We ran PBEsol on r²SCAN+rVV10 geometries on a shorted capacitor of tetragonal (P4mm) PbTiO3 (001) between Ir(001) electrodes (16 cation planes thick, ending in TiO2 below and PbO above, fcc Ir strained to fit the film, abrupt single-domain model) (remark: not checked against measurements; carriers spilled into the film in r2SCAN+rVV10, so barriers and fields reflect a pinned band edge, not the interface) and found that its average electron barrier of the two contacts, poled up minus poled down is 0.61 eV.
We ran LDA on r²SCAN+rVV10 geometries on a shorted capacitor of polar (Pca21) Hf0.5Zr0.5O2 (001) between Mo(110) electrodes (8 cation planes thick, ordered alloy, bcc Mo strained to fit the film, abrupt single-domain model, polarization counted from cubic fluorite, with Sc in place of all the outermost cations and 1/2 O removed for each outermost cation at its top interface) (remark: not checked against measurements) and found that its average electron barrier of the two contacts, poled up minus poled down is -0.79 eV and its ΔE (P_up state minus P_down state) is -0.64 J/m2.
When a shorted capacitor of wurtzite Al0.67Sc0.33N (0001) between Mo(110) electrodes (8 cation planes thick, ordered alloy with zigzag chains of the rarer cation, bcc Mo strained to fit the film, single domain, with Y in place of all the outermost cations at its top interface) is calculated with TASK on r²SCAN+rVV10 geometries (remark: not checked against measurements; an interface reacted; carriers spilled into the film in r2SCAN+rVV10, so barriers and fields reflect a pinned band edge, not the interface), the average electron barrier of the two contacts, poled up minus poled down is 1.01 eV.
When a shorted metal-ferroelectric-metal structure of Pca2_1 Hf0.5Zr0.5O2(001) with O-terminated IrO2(100) as top and bottom electrodes (8 cation planes thick, ordered alloy, rutile IrO2 strained to fit the film, abrupt single-domain model, polarization counted from cubic fluorite, with 1/2 O removed for each outermost cation at its top interface) is calculated with LDA on r²SCAN+rVV10 geometries (remark: not checked against measurements; an electrode reconstructed), the average electron barrier of the two contacts, poled up minus poled down is 0.71 eV and the ΔE (P_up state minus P_down state) is 0.17 J/m2.
We ran r²SCAN+rVV10 on a shorted capacitor of polar (Pca21) Hf0.5Zr0.5O2 (001) between O-ended RuO2(100) electrodes (8 cation planes thick, ordered alloy, rutile RuO2 strained to fit the film, abrupt single-domain model, polarization counted from cubic fluorite, with 1 O added for each outermost cation at its top interface) (remark: not checked against measurements; carriers spilled into the film in r2SCAN+rVV10, so barriers and fields reflect a pinned band edge, not the interface; sensitive to spin) and found that its average electron barrier of the two contacts, poled up minus poled down is 1.40 eV.
When a shorted capacitor of polar (Pca21) Hf0.5Zr0.5O2 (111) between Ru(0001) electrodes (6 cation planes thick, ordered alloy, hcp Ru strained to fit the film, abrupt single-domain model, polarization counted from cubic fluorite, with Al in place of the metal of the electrode's first plane at its top interface) is calculated with RPBE on r²SCAN+rVV10 geometries (remark: not checked against measurements), the average electron barrier of the two contacts, poled up minus poled down is -0.04 eV and the ΔE (P_up state minus P_down state) is 0.27 J/m2.
We ran RPBE on r²SCAN+rVV10 geometries on a shorted metal-ferroelectric-metal structure of Pca2_1 Hf0.5Zr0.5O2(001) with Ti-terminated TiN(111) as top and bottom electrodes (8 cation planes thick, ordered alloy, rock-salt TiN strained to fit the film, abrupt single-domain model, polarization counted from cubic fluorite, with 1/2 O removed and 1/2 N added for each outermost cation at its top interface) (remark: not checked against measurements) and found that its average electron barrier of the two contacts, poled up minus poled down is 0.00 eV and its ΔE (P_up state minus P_down state) is -0.09 J/m2.
When a shorted capacitor of polar (Pca21) Hf0.5Zr0.5O2 (111) between Rh(111) electrodes (6 cation planes thick, ordered alloy, fcc Rh strained to fit the film, abrupt single-domain model, polarization counted from cubic fluorite, with 1/2 O removed for each outermost cation at its top interface) is calculated with PBEsol on r²SCAN+rVV10 geometries (remark: not checked against measurements), the average electron barrier of the two contacts, poled up minus poled down is -0.02 eV and the ΔE (P_up state minus P_down state) is -0.03 J/m2.
We ran r²SCAN+rVV10 on a shorted thin-film capacitor of wurtzite-structured Al0.67Sc0.33N(0001) with Ti-terminated TiN(111) as top and bottom electrodes (8 cation planes thick, ordered alloy with zigzag chains of the rarer cation, rock-salt TiN strained to fit the film, abrupt single-domain model, with 1/3 N removed and 1/3 O added for each outermost cation at its top interface) (remark: not checked against measurements; the electrode is strained by up to 5.6%) and found that its average electron barrier of the two contacts, poled up minus poled down is -0.40 eV, its ΔE (P_up state minus P_down state) is -0.62 J/m2 and its top-contact voltage for zero energy difference between opposite polarizations, to linear order is 0.28 V.
When a zero-bias MIM junction of FE HfO2(001) (Pca2_1) with Mo(110) on both sides (8 cation planes thick, bcc Mo strained to fit the film, abrupt single-domain model, polarization counted from cubic fluorite, with 1/2 N added for each outermost cation at its top interface) is calculated with PBEsol on r²SCAN+rVV10 geometries (remark: not checked against measurements), the average electron barrier of the two contacts, poled up minus poled down is -0.26 eV and the ΔE (P_up state minus P_down state) is -0.10 J/m2.
We ran TASK on r²SCAN+rVV10 geometries on a polar orthorhombic Hf0.5Zr0.5O2(001) thin film (space group Pca2_1) with silicon-terminated CoSi2(001) top and bottom electrodes shorted together (8 cation planes thick, ordered alloy, fluorite-type CoSi2 strained to fit the film, abrupt single-domain model, polarization counted from cubic fluorite, with 1/2 O added and 1/2 H added for each outermost cation at its top interface) (remark: not checked against measurements; the electrode is strained by up to 5.1%; an electrode reconstructed; electrons in the film probably pin an interface's barrier) and found that its average electron barrier of the two contacts, poled up minus poled down is -1.33 eV.
When a shorted capacitor of polar (Pca21) ZrO2 (001) between Mo(110) electrodes (8 cation planes thick, bcc Mo strained to fit the film, abrupt single-domain model, polarization counted from cubic fluorite, with 1/2 O removed for each outermost cation at its top interface) is calculated with r²SCAN+rVV10 (remark: not checked against measurements), the average electron barrier of the two contacts, poled up minus poled down is -0.16 eV, the ΔE (P_up state minus P_down state) is 0.09 J/m2 and the top-contact voltage for zero energy difference between opposite polarizations, to linear order is -0.09 V.